one ruthenium atom on free-standing monolayer 1H-MoS2 with a vacancy of one molybdenum and all its six sulfur neighbours
functional: r²SCAN+rVV10
remark: not checked against measurements; the empty opening is metastable; the atom falls into the opening, which then holds it; leaving the opening costs more
penetration barrier through the sheet from the landing site: 0.00 eV

amorphous SiO2 on rutile SnO2(101), Sn atom (bonded to 5 O at 1.97 to 2.12 Å; 1.3 Å into the rutile SnO2 from the interface) in a stack
functional: HSE06 ΔSCF
remark: atoms' shifts narrowly missed their lab check; one small model of the interface
core-level Sn 3d binding-energy shift (relative to the mean line inside the rutile SnO2): 0.92 eV

BCl3/H/Si0.5Ge0.5(100)-(2×1) with 1 ML H, i.e. one H per surface dimer atom, molecularly adsorbed at 0.82 per nm²
functional: RPA+rSE@PBEsol//r²SCAN+rVV10
remark: not checked against measurements; one random arrangement of the alloy
adsorption energy (negative if bound): -0.30 eV

amorphous ternary oxide containing indium and zinc in a mole ratio of 5 to 1, O atom (bonded to 3 In and 1 Zn at 2.07 to 2.28 Å), undefected host, quenched structure no. 2
functional: r²SCAN
remark: such values missed their lab check; a learned potential made the glass
nuclear quadrupole coupling constant C_Q of ¹⁷O: 3.43 MHz
asymmetry parameter of the nuclear quadrupole interaction: 0.69

Mo_4 on single-layer MoTe2, no chemical reaction with the support
functional: r²SCAN+rVV10 in VASP
remark: this method missed its lab check; the program warned about an electronic state
energy of the heaped or upright form less the flat-lying form: -0.38 eV

clean Si0.25Ge0.75(001)-2×1, band of the wag of SiH2 bonded to two Si (mixed with the twist of SiH2 bonded to two Si; one mode per cell) at the reacting site after the step Si2H6(g) → Si2H5* + H* (at the two atoms of one dimer (bare Si and bare Si)), 2.5 nm² supercell
functional: r²SCAN+rVV10
remark: the product may have lower forms
contrib. of named motion to band: 48 %

Ge (germanium) (Fd-3m), substitutional B on the Ge site at the 30° Shockley partial dislocation, Burgers vector 1/6⟨112⟩, line along ⟨110⟩, glide plane (111), core structure: glide set, with its core atoms paired along the line, one defect per 16.1 Å of line
functional: HSE06 on r²SCAN geometries
remark: the same calculation in r2SCAN missed its lab check in Si; an electronic state is unsure
defect–dislocation interaction energy, attraction counted as positive, Fermi energy 0.11 eV above the valence band edge: 0.25 eV
defect–dislocation interaction energy, attraction counted as positive, Fermi energy 0.61 eV above the valence band edge: 0.25 eV

gaseous Al(allyl), name: (allyl)aluminium
functional: B2GP-PLYP-D3(BJ)//ωB97X-D3(BJ)
remark: not checked against measurements
VIE: 8.04 eV
ionization energy (adiabatic, cation rearranged): 7.51 eV